Calculated properties

crystal	space group	method	site magnetic moment (max.) [μB]	magnetization [T]	absolute spin polarisation at the Fermi level [%]
Mo2VO6	Pmn21	r2SCAN+U	1.10	0.59	100